DFT results

Zn4SeS3 (P-43m), Zr replacing Zn, ordered alloy by HSE06 hybrid DFT => distance from the Zr atom to its nearest neighbour, S (charge +2) 2.42 Å, displacement of the Zr atom from the lattice site (charge +2) 0.04 Å, distance from the Zr atom to its nearest neighbour, S (charge +1) 2.47 Å, displacement of the Zr atom from the lattice site (charge +1) 0.10 Å, distance from the Zr atom to its nearest neighbour, S (charge 0) 2.51 Å, displacement of the Zr atom from the lattice site (charge 0) 0.09 Å